First-principles data

Task: estimate the r²SCAN+SOC result for the (0 1 0) surface plane of orthorhombic intermetallic VRh5 (space group #65) (thickness t = 22.5 Å).
Answer: electron work function 4.69 eV

Task: estimate the DFT-PBEsol result for a (10-10) film of Ti3In (about 10 Å thick, with Sn for the outermost In).
Answer: average nearest-neighbour interatomic distance 2.827 angstrom, thickness excluding van der Waals radii 8.589 angstrom and first-neighbor distance from a substitutional site to the film's host atoms 2.927 angstrom

Task: estimate the DFT (r2SCAN) result for a (001) film of Ti2MoGe2Si4 (about 13 Å thick (on the ordered crystal's own axes), with Pt for the outermost Si).
Answer: electron work function 4.74 eV

Q: What does DFT-PBEsol give for a substitutional Au impurity at the Co site (site 2 of 3) in tetragonal cobalt aluminum germanide Co5Al4Ge (space group #123) (substitution level 1/20)?
A: The lattice constant a is 2.855 angstrom, the c-axis lattice parameter is 14.24 angstrom, the mean distance between the dopant and its 8 nearest neighbours is 2.578 angstrom and the volumetric strain based on volume per atom is 2.151 %.

Q: What does rev-vdW-DF2 give for orthorhombic PbClBr (space group #62)?
A: The calculated electronic band gap is 3.39 eV.

Task: estimate the DFT (r2SCAN) result for a neutral Cu vacancy in CuPtF6 (space group P-31c) (48-atom cell).
Answer: spin polarisation near the Fermi level -60.17 %, net spin magnetisation per cell 7 Bohr magnetons and maximum atom-resolved spin moment 0.941 Bohr magnetons

Task: estimate the DFT (r2SCAN) result for a substitutional H impurity at the O site (site 2 of 3) in orthorhombic barium strontium aluminum oxide BaSrAl4O8 (space group #44) (H doping level: 3.12%).
Answer: lattice constant a 8.360 angstrom, b-axis lattice constant 9.148 angstrom, c-axis lattice parameter 5.126 angstrom, mean distance between the dopant and its 2 nearest neighbours 1.785 angstrom and volumetric strain based on volume per atom 1.309 %

Q: What does DFT (r2SCAN) give for the neutral Kr interstitial in trigonal Hf6NS (space group #163) (32-atom supercell)?
A: The density of states N(E) averaged over approximately EF ± 0.4 eV is 0.456 states/eV per atom.

Task: estimate the r²SCAN+D3(BJ) result for a two-dimensional structure of rhombohedral HfSHBr (space group #160) (layer count 1).
Answer: conduction-band effective mass 2.20 mₑ

Q: What does DFT-PBEsol give for a substitutional Co impurity at the Au site in trigonal barium gold zinc arsenide Ba3Au2Zn2As4 (space group #164) (substitution level 1/6)?
A: The substitution energy is 1.31 eV.

Q: What does AM05 give for a substitutional Cl impurity at the C site in orthorhombic molybdenum carbide Mo2C (space group #60) (substitution level 1/8)?
A: The density of states N(E) averaged over approximately EF ± 0.4 eV is 0.608 states/eV per atom.

Task: estimate the rMS-RPBEl result for the (11-20) surface plane of trigonal indium tin antimonide InSnSb (space group #156) (thickness t = 6.4 Å) (remark: doubtful: it includes the strain energy of another functional's geometry).
Answer: surface energy γ 0.29 J m-2

Task: estimate the BLYP result for a neutral Bi vacancy (5-fold site) in tetragonal intermetallic Hf2GaBi3 (space group #115) (pure-element reservoirs, 24-atom supercell) (remark: doubtful: it includes the strain energy of another functional's geometry).
Answer: formation enthalpy 1.45 eV

Task: estimate the SCAN+rVV10 result for a substitutional Ca impurity at the Na site in triclinic Na2MgH4Se2O10 (space group #2) (substitution level 1/4).
Answer: net spin magnetisation per cell 1 Bohr magnetons and maximum atom-resolved spin moment 0.369 Bohr magnetons

Task: estimate the optB88-vdW result for the (10-10) surface of Zr2In (space group P63/mmc) (8.7 Å film).
Answer: electron work function 4.07 eV

Q: What does DFT (LDA) give for orthorhombic titanium cobalt nickel germanide Ti2CoNiGe2 (space group #26) (remark: doubtful: it includes the strain energy of another functional's geometry)?
A: The formation energy per atom is -0.72 eV per atom.